crystal & case & theory & remark & result \\
\hline
rupture of the silicon–carbon bond of the low-k organosilicate model compound Si(OH)F$_{2}$-CH$_{3}$ by H$_{3}$PO$_{4}$ in an aqueous medium & 3 further explicit waters, etchant at 1 mol/L, associative path & r²SCAN-D4/SMD//B3LYP-D4 & this method missed its lab check & Gibbs energy of activation at 25 °C taken as the largest increase from the reactants or any preceding minimum 145.2 kJ/mol; log₁₀(k$_{TST}$/s⁻¹) per bond (25 °C, [etchant] = 1 M) -12.6 \\
the aqueous cleavage of the Si-O bond of SiF3-OSi(OH)3 (a cluster model of SiO2) by HF & 1 further explicit water, etchant at 1 mol/L, associative path & LC-ωPBE-D3(BJ)/SMD//B3LYP-D4 & this method missed its lab check; rough, as its top isn't a saddle & Gibbs energy of activation at 25 °C taken as the largest increase from the reactants or any preceding minimum 43.5 kJ/mol; log₁₀(k$_{TST}$/s⁻¹) per bond (25 °C, [etchant] = 1 M) 5.2 \\
rupture of the Zr–N linkage of ZrF$_{3}$-NH$_{2}$, a molecular model of the oxidised zirconium nitride surface, by the F⁻ anion in aqueous medium & 3 further explicit waters, etchant at 1 mol/L, a path on which the metal first binds the new group & ωB97M-V/SMD//B3LYP-D4 & this method missed its lab check; the metal has fewer neighbors than in many solids, so may react far more easily than its film; the metal may hold too few waters; ωB97M-V's barriers on metals are below measured ones & Gibbs energy of activation at 25 °C taken as the largest increase from the reactants or any preceding minimum 47.6 kJ/mol; log₁₀(k$_{TST}$/s⁻¹) per bond (25 °C, [etchant] = 1 M) 4.4 \\
reaction of the F⁻ anion with In(OH)$_{2}$(H$_{2}$O)–OIn(OH)$_{2}$(H$_{2}$O) (model compound for In$_{2}$O$_{3}$) that cleaves the In–O linkage in water & 3 further explicit waters, etchant at 1 mol/L, a path on which the metal first binds the new group & r²SCAN-D4/SMD//B3LYP-D4 & this method missed its lab check; the metal has fewer neighbors than in many solids, so may react far more easily than its film; the metal may hold too few waters; ωB97M-V's barriers on metals are below measured ones; forms with a further bridge, which can be much lower, were left out & Gibbs energy of activation at 25 °C taken as the largest increase from the reactants or any preceding minimum 35.1 kJ/mol; log₁₀(k$_{TST}$/s⁻¹) per bond (25 °C, [etchant] = 1 M) 6.6 \\
aqueous cleavage of the Si-Ge bond of SiH2-Ge on an edge of a ten-atom cage cut from silicon and capped with H, as on a (100) face, with Si elsewhere (a cluster model of SiGe) by HF & 3 further explicit waters, etchant at 1 mol/L, associative path & ωB97M-V/SMD//B3LYP-D4 & this method missed its lab check; rough, as its top isn't a saddle; ωB97M-V's barriers for Ge and SiGe are far above those from measured etch rates & Gibbs energy of activation at 25 °C taken as the largest increase from the reactants or any preceding minimum 94.6 kJ/mol; log₁₀(k$_{TST}$/s⁻¹) per bond (25 °C, [etchant] = 1 M) -3.8; log k$_{2}$ (Eyring, per bond, k$_{2}$ in M⁻¹ s⁻¹, 25 °C, infinite dilution) -3.8 \\
the aqueous cleavage of the Si-O bond of Si(OH)2F-OH by HF with HCl & 3 further explicit waters, etchant at 1 mol/L, its parts already together, associative path & DLPNO-CCSD(T)/CBS//B3LYP-D4 plus ωB97M-V/SMD solvation & this method missed its lab check & Gibbs energy of activation at 25 °C taken as the largest increase from the reactants or any preceding minimum 47.6 kJ/mol; log10 of the reaction rate per bond in 1/s from the Eyring equation at 25 °C with the preassociated etchant complex at 1 M 4.5 \\
aqueous HF$_{2}$⁻ attack on the Sn-O bond joining Sn(CH$_{3}$)(OH)$_{2}$ and OSn(OH)$_{2}$CH$_{3}$ in a tin-oxo resist cluster model & 3 further explicit waters, etchant at 1 mol/L, an alternative to the lowest path found, a path on which the metal first binds the new group & ωB97M-V/SMD//B3LYP-D4 & this method missed its lab check; the metal has fewer neighbors than in many solids, so may react far more easily than its film; the metal may hold too few waters; ωB97M-V's barriers on metals are below measured ones; forms with a further bridge, which can be much lower, were left out & Gibbs energy of activation at 25 °C taken as the largest increase from the reactants or any preceding minimum 30.8 kJ/mol \\
aqueous cleavage of the Si-O bond of SiF-O at a corner of the cube Si8O12, whose other corners bear H (a cluster model of SiO2) by acid hydrolysis with H3O⁺ & 3 further explicit waters, etchant at 1 mol/L, associative path & PBE0-D3(BJ)/SMD//B3LYP-D4 & this method missed its lab check; probably too high, as the hydronium must stay beside the bond & Gibbs energy of activation at 25 °C taken as the largest increase from the reactants or any preceding minimum 106.6 kJ/mol; log₁₀(k$_{TST}$/s⁻¹) per bond (25 °C, [etchant] = 1 M) -5.9 \\
breaking of the Si-N bond in a cluster model of SiCN, Si(NH$_{2}$)$_{3}$-N(CH$_{3}$)SiH$_{3}$, by HF with H$_{3}$O⁺ participation in the aqueous phase & 3 further explicit waters, etchant at 1 mol/L, its parts already together, an alternative to the lowest path found, associative path & PBE0-D3(BJ)/SMD//B3LYP-D4 & this method missed its lab check; rough, as a constrained structure stands in for a saddle; ωB97M-V's Si-N barriers are far below those from measured etch rates & Gibbs energy of activation at 25 °C taken as the largest increase from the reactants or any preceding minimum 54.3 kJ/mol \\
Ge-O bond breaking by aqueous HF/H$_{3}$O⁺ etchant in the GeF$_{3}$-OSi(OH)$_{3}$ cluster model of Ge silicate & 3 further explicit waters, etchant at 1 mol/L, its parts already together, an alternative to the lowest path found, associative path & ωB97M-V/SMD//B3LYP-D4 & this method missed its lab check; rough, as a constrained structure stands in for a saddle & Gibbs energy of activation at 25 °C taken as the largest increase from the reactants or any preceding minimum 40.1 kJ/mol \\
oxidation of the In–As bond in the InAs cluster model In(OH)$_{2}$(H$_{2}$O)-AsH$_{2}$ by H$_{2}$O$_{2}$ in aqueous solution & 1 further explicit water, etchant at 1 mol/L, an alternative to the lowest path found, multistep oxidation & LC-ωPBE-D3(BJ)/SMD//B3LYP-D4 & this method missed its lab check; the metal has fewer neighbors than in many solids, so may react far more easily than its film; the metal may hold too few waters; ωB97M-V's barriers on metals are below measured ones & Gibbs energy of activation at 25 °C taken as the largest increase from the reactants or any preceding minimum 140.1 kJ/mol \\
HF$_{2}$⁻ attack on a Ti(OH)$_{3}$-OTi(OH)$_{3}$ cluster representing TiO$_{2}$ with Ti–O bond rupture in aqueous medium & 4 further explicit waters, etchant at 1 mol/L, a path on which the metal first binds the new group & ωB97M-V/C-PCM//B3LYP-D4 & this method missed its lab check; the metal has fewer neighbors than in many solids, so may react far more easily than its film; the metal may hold too few waters; ωB97M-V's barriers on metals are below measured ones; forms with a further bridge, which can be much lower, were left out & Gibbs energy of activation at 25 °C taken as the largest increase from the reactants or any preceding minimum 41.4 kJ/mol; log₁₀(k$_{TST}$/s⁻¹) per bond (25 °C, [etchant] = 1 M) 5.5 \\
the aqueous cleavage of the Al-N bond of AlF2(H2O)-NHAl(OH)2(H2O) (a cluster model of AlN) by HF & 3 further explicit waters, etchant at 1 mol/L, a path on which the metal first binds the new group & ωB97M-V/SMD//B3LYP-D4 & this method missed its lab check; the metal has fewer neighbors than in many solids, so may react far more easily than its film; the metal may hold too few waters; ωB97M-V's barriers on metals are below measured ones; forms with a further bridge, which can be much lower, were left out & Gibbs energy of activation at 25 °C taken as the largest increase from the reactants or any preceding minimum 46.9 kJ/mol; log₁₀(k$_{TST}$/s⁻¹) per bond (25 °C, [etchant] = 1 M) 4.6 \\
HF$_{2}$⁻ attack on a SiF$_{3}$-OSi(OH)$_{3}$ cluster representing SiO$_{2}$ with Si–O bond rupture in aqueous medium & 1 further explicit water, etchant at 1 mol/L, associative path & PBE0-D3(BJ)/SMD//B3LYP-D4 & this method missed its lab check; with so few waters the barrier may be far off & Gibbs energy of activation at 25 °C taken as the largest increase from the reactants or any preceding minimum 44.1 kJ/mol; log₁₀(k$_{TST}$/s⁻¹) per bond (25 °C, [etchant] = 1 M) 5.1 \\
aqueous cleavage of the Ge-H bond of GeH3-H by F⁻ with NH4⁺ & 3 further explicit waters, etchant at 1 mol/L, its parts already together, direct path with no adduct & PBE0-D3(BJ)/SMD//B3LYP-D4 & this method missed its lab check; ωB97M-V's barriers for Ge and SiGe are far above those from measured etch rates & Gibbs energy of activation at 25 °C taken as the largest increase from the reactants or any preceding minimum 140.9 kJ/mol; log10 of the reaction rate per bond in 1/s from the Eyring equation at 25 °C with the preassociated etchant complex at 1 M -11.9 \\
oxidation of the Ga–P bond in the GaP cluster model Ga(OH)$_{2}$(H$_{2}$O)-PH$_{2}$ by H$_{2}$O$_{2}$ in aqueous solution & 4 further explicit waters, etchant at 1 mol/L, multistep oxidation & r²SCAN-D4/SMD//B3LYP-D4 & this method missed its lab check; the metal has fewer neighbors than in many solids, so may react far more easily than its film; the metal may hold too few waters; ωB97M-V's barriers on metals are below measured ones & Gibbs energy of activation at 25 °C taken as the largest increase from the reactants or any preceding minimum 59.3 kJ/mol; log₁₀(k$_{TST}$/s⁻¹) per bond (25 °C, [etchant] = 1 M) 2.4 \\
reaction of the F⁻ anion with SiH$_{2}$(GeH$_{3}$)–GeH$_{3}$ (model compound for SiGe) that cleaves the Si–Ge linkage in water & 2 further explicit waters, etchant at 1 mol/L, an alternative to the lowest path found, associative path & ωB97M-V/SMD//B3LYP-D4 & this method missed its lab check; rough, as a constrained structure stands in for a saddle; ωB97M-V's barriers for Ge and SiGe are far above those from measured etch rates & Gibbs energy of activation at 25 °C taken as the largest increase from the reactants or any preceding minimum 65.2 kJ/mol \\
cleavage by aqueous HF of the Si–N bond of SiF$_{2}$-NH in cyclic SiF$_{2}$NH(SiH$_{2}$NH), a cluster model for silicon nitride & 3 further explicit waters, etchant at 1 mol/L, an alternative to the lowest path found, associative path & LC-ωPBE-D3(BJ)/SMD//B3LYP-D4 & this method missed its lab check; ωB97M-V's Si-N barriers are far below those from measured etch rates & Gibbs energy of activation at 25 °C taken as the largest increase from the reactants or any preceding minimum 40.0 kJ/mol \\
neutral aqueous hydrolysis of SiF$_{3}$–OSi(OH)$_{3}$ (a cluster mimicking SiO$_{2}$) at the Si–O bond & 6 further explicit waters, in pure water, associative path & r²SCAN-D4/SMD//B3LYP-D4 & this method missed its lab check & Gibbs energy of activation at 25 °C taken as the largest increase from the reactants or any preceding minimum 33.0 kJ/mol; log10 of the Eyring rate constant per bond (s⁻¹) in pure water at 25 °C 7.0 \\
GeH(SiH$_{3}$)$_{2}$–SiH$_{3}$ + H2O (aqueous Ge–Si cleavage assisted by NH$_{3}$, SiGe cluster model) & 3 further explicit waters, etchant at 1 mol/L, an alternative to the lowest path found, direct path with no adduct & LC-ωPBE-D3(BJ)/SMD//B3LYP-D4 & this method missed its lab check; ωB97M-V's barriers for Ge and SiGe are far above those from measured etch rates & Gibbs energy of activation at 25 °C taken as the largest increase from the reactants or any preceding minimum 181.6 kJ/mol \\
OH⁻ attack on an In(OH)$_{2}$(H$_{2}$O)-AsH$_{2}$ cluster representing InAs with In–As bond rupture in aqueous medium & 6 further explicit waters, etchant at 1 mol/L, an alternative to the lowest path found, hydrolysis & ωB97M-V/C-PCM//B3LYP-D4 & this method missed its lab check; the vibrations don't confirm a saddle; the metal has fewer neighbors than in many solids, so may react far more easily than its film; the metal may hold too few waters; ωB97M-V's barriers on metals are below measured ones & Gibbs energy of activation at 25 °C taken as the largest increase from the reactants or any preceding minimum 141.0 kJ/mol \\
the aqueous cleavage of the Si-O bond of Si-OH at a bridgehead of the cage Si(OSiH2O)3SiH (a cluster model of SiO2) by H3PO4 & 3 further explicit waters, etchant at 1 mol/L, associative path & ωB97M-V/C-PCM//B3LYP-D4 & this method missed its lab check & Gibbs energy of activation at 25 °C taken as the largest increase from the reactants or any preceding minimum 64.7 kJ/mol; log₁₀(k$_{TST}$/s⁻¹) per bond (25 °C, [etchant] = 1 M) 1.5 \\
aqueous cleavage of the Si-O bond of Si(CH3)2-O in the ring Si(CH3)2O(SiH2O)3 (a cluster model of a low-k organosilicate) by F⁻ & 3 further explicit waters, etchant at 1 mol/L, associative path & r²SCAN-D4/SMD//B3LYP-D4 & this method missed its lab check & Gibbs energy of activation at 25 °C taken as the largest increase from the reactants or any preceding minimum 76.2 kJ/mol; log₁₀(k$_{TST}$/s⁻¹) per bond (25 °C, [etchant] = 1 M) -0.5 \\
the aqueous cleavage of the Si-O bond of SiF3-OAl(OH)2(H2O) (a cluster model of a silicate of Al) by F⁻ & 3 further explicit waters, etchant at 1 mol/L, associative path & LC-ωPBE-D3(BJ)/SMD//B3LYP-D4 & this method missed its lab check; the metal has fewer neighbors than in many solids, so may react far more easily than its film; the metal may hold too few waters; forms with a further bridge, which can be much lower, were left out & Gibbs energy of activation at 25 °C taken as the largest increase from the reactants or any preceding minimum 34.2 kJ/mol; log₁₀(k$_{TST}$/s⁻¹) per bond (25 °C, [etchant] = 1 M) 6.8 \\